Calculated properties

Compound; Space group; Case; Method; Remark; Result
Ga2O3 (amorphous); -; "O atom (bonded to 4 Ga; to 3 Ga without the defect; 2.64 Å from the defect) at an O vacancy (charge +2; the missing O was bonded to 3 Ga; nearest metals Ga at 1.9 Å, Ga at 1.9 Å, Ga at 2.0 Å, Ga at 3.1 Å and Ga at 3.2 Å)"; r2SCAN; "not checked against measurements; a learned potential made the glass; without the cell's charged background, about 0.2 eV higher per unit of positive charge; with the core hole its sign may differ"; "initial-state contribution to the O 1s binding energy shift from the average over O atoms in the defect-free film -0.42 eV; initial-state ΔBE(O 1s) vs. the same atom without the defect 0.12 eV"
individual Os atom on the (111) surface of Ag; -; -; transition-state theory on PBEsol with r2SCAN+rVV10's prefactor; "the same calculation in r2SCAN+rVV10 missed its lab check on barriers; only a scale, as the barrier is under 3 kT"; "rate constant k_hop(25 °C) per path, easiest direction 3.4e+11 s⁻¹; rate constant k_hop(100 °C) per path, easiest direction 4.6e+11 s⁻¹; rate constant k_hop(250 °C) per path, easiest direction 6.3e+11 s⁻¹; rate constant k_hop(400 °C) per path, easiest direction 7.5e+11 s⁻¹"
WSi2; I4/mmm; He at a vacancy trap on the W sublattice, helium with 10 Si and 4 W in its coordination shell; r2SCAN; -; "minimum He-Si distance 2.57 Å; minimum He-W distance 3.20 Å; distance from He to the nearest ideal W lattice site (vacant) 0.00 Å"
Cu2O; Pn-3m; Mg-on-Cu substitution, N↑ − N↓ equivalent to 0 μB at q = +1 and 1 μB at q = 0; HISS; "it has rearranged away from the named sites; such values missed their lab check"; "full width at half maximum of the emission band at 0 K for electron capture at charge +1 0.15 eV; emission linewidth at 0 K for hole capture by the 0 charge state 0.19 eV"
a-InZnO (In:Zn = 2:1); -; "O atom (neighbours In at 2.06 Å (which has 5 O), In at 2.12 Å (5 O), In at 2.20 Å (6 O); 2.85 Å from the defect) at interstitial H (charge -1; as H on metal; nearest metals In at 2.0 Å, In at 2.1 Å, In at 2.8 Å, In at 3.0 Å and Zn at 3.0 Å)"; LAK ΔSCF on r2SCAN geometries; "not checked against measurements; a learned potential made the glass; usually not the lowest form at this charge; includes a lasting rearrangement of the glass; without the cell's charged background, about 0.2 eV higher per unit of positive charge"; O 1s core-level shift (CLS) from the mean O binding energy in the pristine film -0.43 eV
a-GaZnO (Ga:Zn = 1:2); -; "Ga atom (neighbours O at 1.84, 1.87 and 1.92 Å; H at 1.54 Å; nearest metal Ga at 3.06 Å; 1.54 Å from the defect) at an O vacancy holding two H (charge 0; as two H on metals; the missing O was bonded to 1 Ga and 3 Zn; nearest metals Zn at 2.0 Å, Ga at 2.2 Å, Zn at 2.3 Å, Zn at 2.3 Å and Ga at 3.3 Å)"; LAK ΔSCF on r2SCAN geometries; "not checked against measurements; a learned potential made the glass"; Ga 2p core-level shift (CLS) from the mean Ga binding energy in the pristine film -0.07 eV
o-HfO2; Pca2_1; W-on-Hf substitution, N↑ − N↓ equivalent to 3 μB at q = -1 and 2 μB at q = -2; HSE06; one charge is never the lowest (negative U); "E(2−/−) - E_VBM 5.26 eV; E_CBM - E(2−/−) 0.83 eV"
amorphous In-Ga oxide (In:Ga = 1:1); -; "O atom (bonded to 3 In and 1 Ga; to 2 In and 1 Ga without the defect; 3.38 Å from the defect) at an O vacancy with one H 3.2 Å away (charge -1; as H on metal; the missing O was bonded to 1 In and 2 Ga; the metals nearest to the vacant site are In at 1.7 Å, Ga at 1.7 Å, Ga at 2.2 Å, Ga at 2.6 Å and Ga at 3.5 Å)"; r2SCAN; "such values missed their lab check; a learned potential made the glass; metals trap two of the electrons, and in HSE06 such forms are almost never as stable as charge +1; includes a lasting rearrangement of the glass"; "¹⁷O quadrupole coupling constant (C_Q) 3.39 MHz; quadrupolar asymmetry 0.89"
GaSb; F-43m; Ga-site Cu at the 90° Sb-core Shockley partial, Burgers vector 1/6⟨112⟩, line along ⟨110⟩, glide plane (111), core structure: glide set, with the double-period reconstruction, one defect per 17.3 Å of line; HSE06 on r2SCAN geometries; "the same calculation in r2SCAN missed its lab check in Si; includes the potential of a charged line, which depends on the cell; an electronic state is unsure"; "binding energy to the dislocation (positive = attractive) at a Fermi level 0.1 eV above the VBM 0.83 eV; binding energy to the dislocation (positive = attractive) at a Fermi level 0.58 eV above the VBM 0.91 eV"
chlorinated α-Al2O3(0001) (5.1 nm⁻² terminal Cl, 5.1 nm⁻² μ-OH); -; reaction O-H* + SiH2(NEt2)2 → O-SiH2(NEt2)* + HNEt2 (first ligand exchange), cell cross-section 1.37 nm² parallel to the surface; rev-vdW-DF2//r2SCAN+rVV10; "r2SCAN+rVV10 missed its lab check on barriers; the path ends above the lowest product, and the step's own rise may be far lower"; ΔE‡_overall, largest rise from any state to a subsequent one, desorption step included 2.32 eV
hydrolysis of the Ge–O bond in the SiGe cluster model GeH2(SiH3)-OH by H2O in aqueous solution; -; in neat water with 3 additional explicit waters, associative route; PBE0-D3(BJ)/SMD//B3LYP-D4; this method missed its lab check; "reactant-complex free energy at 25 °C, referenced to the free reactants 10.8 kJ/mol; Gibbs free energy change for forming the intermediate adduct from the separated reactants at 25 °C 98.5 kJ/mol; Gibbs energy ΔG of the post-reactive complex relative to the reactants at infinite separation (25 °C) 9.5 kJ/mol"
a free-standing (100) film of 6 cation layers cut from polar orthorhombic (Pca21) Hf0.5Zr0.5O2; -; polar axis c, Hf and Zr in alternate planes, 1×2 cell, bare, doped with 1 N for O and 1 F for O per 51 Å² cell, dopants in the outermost cation layer at the face with the lower vacuum level before doping; LDA on r2SCAN+rVV10 geometries; "not checked against measurements; the doped film is only metastable"; "solution energy of nitrogen for host + HF + NH3 → N-doped host + H2O 0.998 eV per N; doping-induced shift in the vacuum-level offset (high-E_vac side minus low-E_vac side, as assigned before doping) 0.35 eV"
monoclinic ZrO2; -; Cl-on-O substitution next to an Al-on-Zr substitution, charge +1, spin 1/2, on the O site with 3 Zr at a mean 2.09 Å, about C1 symmetry, nucleus: O with 3 Zr at 2.06 to 2.15 Å, 2.73 Å from the atom with the most spin; HSE06; this charge is never the stable one; "¹⁷O principal hyperfine coupling constant (smallest in magnitude) 0.77 MHz; oxygen-17 hyperfine interaction tensor eigenvalue with the middle absolute value 0.90 MHz; largest-magnitude principal value of the ¹⁷O hyperfine tensor -10.3 MHz; core contribution to the ¹⁷O Fermi contact term 2.83 MHz"
amorphous phase of Zn2SiO4; -; reaction Si-O + H2 → Si-H + H-O of one molecule with one Si-O bond, one typical bond, r(Si–O) = 1.6 Å, CN(attacked Si) = 4 O, CN(leaving O) = 1 Si + 2 Zn, θ at O = 96°, 149° relative to the bond; r2SCAN+rVV10; "not checked against measurements; a learned potential made the glass; the search is unsure in glasses with a metal"; relative energy ΔE of the reactant complex (free gas + empty glass = 0) 0.09 eV
BaTiO3 perovskite, 1 Ba replaced by K and 1 Ti replaced by Nb, 8 formula units; -; space group Cm, single quasi-random configuration, relaxed stress-free cell; PBEsol; not checked against measurements; "minimum Γ-point optical phonon wavenumber (40-atom cell, without LO/TO splitting) 96 cm-1; ω_max(Γ) (optical modes, 40-atom cell, no LO-TO splitting) 797 cm-1"
w-AlN; -; missing Al atom next to a Si-on-Al substitution, charge +1, C1 symmetry, atom: the defect's Si, with 4 N as neighbours; r2SCAN; the ground state's spin is unsure; "on-site force constant along the stiffest axis (all other atoms fixed) 33.2 eV/Å²; second-largest eigenvalue of the single-atom Hessian (all other atoms frozen) 29.7 eV/Å²; on-site force constant along the softest direction (all other atoms fixed) 28.0 eV/Å²"
a-GaZnO (Ga:Zn = 2:1); -; "O atom (bonded to 2 Ga and 1 Zn; 2.64 Å from the defect) at an O vacancy (charge 0; the missing O was bonded to 2 Ga and 1 Zn; nearest metals Zn at 1.5 Å, Ga at 1.6 Å, Ga at 1.8 Å, Ga at 3.1 Å and Ga at 3.3 Å)"; LAK on r2SCAN geometries; "such values missed their lab check; a learned potential made the glass"; ¹⁷O quadrupole coupling constant (C_Q) -5.26 MHz
individual Na atom on the (111) surface of Ni; -; -; RPBE; -; "shortest interatomic distance to Ni at the equilibrium adsorption site (lowest in energy) 2.86 Å; vertical distance above the outermost atom of the clean surface, at the minimum-energy site 2.50 Å; Bader charge in the ground-state adsorption site 0.80 e; absolute value of the Hirshfeld-projected spin moment on the adatom, most stable site 0.03 μB"
adsorbed Ni(NO) on Al-terminated NiAl(100); -; -; rev-vdW-DF2; some starts fell apart, so it may be short-lived; "adsorbate net charge from Bader charge analysis -1.90 e; Δφ on adsorption at 1.0 nm² per adsorbate 0.44 eV; highest harmonic vibrational frequency of the adsorbate 1777 cm-1"
A-La2O3; -; Si-on-La substitution next to a N-on-O substitution, charge +3, spin 1/2, on the O site with 4 La at a mean 2.39 Å, about C1 symmetry, nucleus: O with 5 La at 2.41 to 2.99 Å, 3.13 Å from the atom with the most spin; HSE06; -; "isotropic hyperfine parameter a for ¹⁷O -6.05 MHz; axial component of the ¹⁷O hyperfine tensor, (A∥ − A_iso)/2 -4.00 MHz; quadrupolar coupling constant χ of oxygen-17 1.15 MHz; η_EFG 0.21; spin-up minus spin-down electron count in the atom's Voronoi cell 0.023 electrons; s-orbital spin population in the atom's PAW sphere 0.001 electrons"
α-cristobalite SiO2(101) terminated by 4.9 non-geminal single silanol groups per nm²; -; "reaction O-WCl3(OH)* + H2O → O-WCl2(OH)2* + HCl (co-reactant's ligand exchange; following O-H* + WCl5 → O-WCl4* + HCl and then O-WCl4* + H2O → O-WCl3(OH)* + HCl; the grafted W is bonded to one O and one OH of the surface), cell cross-section 1.63 nm² parallel to the surface"; transition-state theory on HSE06-D3(BJ)//r2SCAN+rVV10; "r2SCAN+rVV10 missed its lab check on barriers; a higher saddle may lie on the way; a lower path may exist; the products lie above the transition state"; "log10 of the number of barrier crossings per second per free site from the gas at 1 Torr, 300 °C 3.0; log10 of the number of barrier crossings per second per free site from the gas at 1 Torr, 400 °C 2.8; lg(k/s⁻¹), adsorbed state → TS, at 100 °C -1.5; lg(k/s⁻¹), adsorbed state → TS, at 200 °C 1.4; lg(k/s⁻¹), adsorbed state → TS, at 300 °C 3.3; lg(k/s⁻¹), adsorbed state → TS, at 400 °C 4.6"
chlorinated rutile TiO2(110), with 2.6 terminal Cl and 2.6 bridging Cl per nm²; -; "surface Ti atom (bonded to 5 O, and to O of the adsorbate; 2.6 Å below the adsorbate-free surface's top heavy atom) beside intact adsorbed MeOH, adsorbed at a surface density of 0.87 × 10¹⁴ per cm²"; r2SCAN ΔSCF on r2SCAN+rVV10 geometries; "its lab check passed, but had no case like this; the substrate's Ti line converged slowly; less sure, as electrons probably drifted into a level that the hole pulls down; less sure for a transition metal in a compound"; "Ti 2p3/2 chemical shift referenced to the substrate's own Ti 2p3/2 line 0.12 eV; Ti 2p3/2 core-level shift from the substrate line (final-state part only) 0.06 eV"
surface step HCOOH* + O* → HCOO* + OH* on an Ru(0001) slab carrying 5.9 preadsorbed O atoms per nm²; -; 1.02 nm² of surface per periodic cell; harmonic transition-state theory on r2SCAN+rVV10//rev-vdW-DF2; the same calculation in rev-vdW-DF2 missed its lab check on clean surfaces' barriers; "log10 of the forward rate coefficient in s⁻¹ per surface site at 200 °C, for unit coverages of the reactants 10.7; log10 of the forward rate coefficient in s⁻¹ per surface site at 300 °C, for unit coverages of the reactants 11.1; log10 of the forward rate coefficient in s⁻¹ per surface site at 400 °C, for unit coverages of the reactants 11.4; log10 k_b (s⁻¹ per site, unit coverages) at 300 °C 8.6"
reaction SiH3N(CH3)2* → SiH2N(CH3)2* + H* on Si-terminated PtSi(011) (axes b < a < c) precovered with 3.8 CH2CHCH2 per nm²; -; 1.58 nm² of surface per periodic cell; rev-vdW-DF2; -; "Si-H bond length in the transition state (breaking bond) 1.62 Å; TS imaginary mode frequency with a frozen slab (absolute value) 52 cm-1; total net Bader charge of the adsorbed species in the TS geometry 0.02 e; ZPE difference between transition state and initial state 0.03 eV"
a-InGaZnO4 at a low density of 5.53 g/cm³; -; O atom (neighbours In at 2.08 Å (which has 6 O), In at 2.12 Å (5 O), In at 2.22 Å (6 O)), no defects, quench #5, broadening = 1 eV, energy calibrated to expt. ZnO peak; r2SCAN with a full core hole; "not checked against measurements; a learned potential made the glass"; "maximum cross-section σ_max of the 1st of 3 O K-edge absorption peaks 1.15 Mb; peak absorption cross section at the oxygen K edge (2nd peak out of 3) 0.78 Mb; oxygen K-edge X-ray absorption cross section at peak 3 of 3 0.45 Mb"
a-InGaO (In:Ga = 2:1); -; O atom (bonded to 2 In and 1 Ga at 1.88 to 2.55 Å), quenched structure 8, no defects; LAK on r2SCAN geometries; "such values missed their lab check; a learned potential made the glass"; ¹⁷O quadrupole coupling constant (C_Q) -4.78 MHz
adlayer of RuCp on Al/Ru-terminated RuAl(110); -; 1.77 nm² of surface per periodic cell; rev-vdW-DF2; -; "surface work function at 0.6 adsorbates/nm² 4.46 eV; mean Bader partial charge summed over each adsorbate, at 0.6 adsorbates per square nanometer -0.33 e; surface work function at 1.1 adsorbates/nm² 4.21 eV; mean Bader partial charge summed over each adsorbate, at 1.1 adsorbates per square nanometer -0.39 e; surface work function at 1.7 adsorbates/nm² 4.06 eV; mean Bader partial charge summed over each adsorbate, at 1.7 adsorbates per square nanometer -0.40 e"
threefold-coordinated Si atom with one dangling bond and three O neighbours, near the interface between SiO2 and Si(001); -; 3.1 Å into the amorphous SiO2 from interface 1, total charge 0, reaction: Si• + HCl → Si-Cl + H; HISS; "one path at one site in one model; not checked against measurements"; "ΔE_IS vs. DB⁰ + HCl(g) -0.08 eV; E_TS − E(DB⁰) − E(HCl, gas) 0.51 eV; final-state energy relative to the isolated neutral dangling bond and gas-phase HCl -0.50 eV; reaction energy referenced to isolated reactants, with the products fully separated -0.54 eV"
adsorbed C2H4 on clean GaN(10-10); -; molecular adsorption, coverage 1.01 nm⁻²; ωB97M-V//r2SCAN+rVV10; not checked against measurements; E_ads (negative for stable adsorption) -1.78 eV
diamond cubic Si; Fd-3m; interstitial F atom next to a substitutional Pt atom, total magnetic moment 1 μB for q = 0 and 0 μB for q = -1, metastable configuration at q = -1; HSE06; -; "E(−/0) - E_VBM 0.98 eV; E_CBM - E(−/0) 0.16 eV"
a-In–Ga–Zn–O with cation ratio In:Ga:Zn = 1:4:1; -; "Ga atom (bonded to 4 O; 3.70 Å from the defect) at an O vacancy (charge +2; the missing O was bonded to 3 Ga; nearest metals Ga at 2.4 Å, Ga at 2.7 Å, Ga at 2.9 Å, Ga at 3.3 Å and Ga at 3.5 Å)"; r2SCAN; "not checked against measurements; a learned potential made the glass; without the cell's charged background, about 0.2 eV higher per unit of positive charge; with the core hole its sign may differ"; "initial-state contribution to the Ga 1s binding energy shift from the average over Ga atoms in the defect-free film -0.18 eV; initial-state ΔBE(Ga 1s) vs. the same atom without the defect -0.04 eV"
amorphous In-Ga oxide (In:Ga = 1:2); -; "O atom (bonded to 2 In and 1 Ga; 3.20 Å from the defect) at interstitial H (charge +1; as a hydroxyl; nearest metals Ga at 2.5 Å, In at 2.9 Å, In at 2.9 Å, Ga at 3.0 Å and Ga at 3.2 Å)"; r2SCAN; "not checked against measurements; a learned potential made the glass; the structure isn't a minimum in HSE06; without the cell's charged background, about 0.2 eV higher per unit of positive charge; with the core hole its sign may differ"; "initial-state contribution to the O 1s binding energy shift from the average over O atoms in the defect-free film -0.09 eV; initial-state ΔBE(O 1s) vs. the same atom without the defect -0.04 eV"